[GGA-PBE] TiWS2Se2, two-dimensional structure: density of states within about 0.4 eV of the Fermi level = 0.466 states/eV per atom
[r2SCAN meta-GGA] Ca2NiH4 (space group Cmmm), Li substituting for Ca, 1 in 8: density of states within about 0.4 eV of the Fermi level = 0.266 states/eV per atom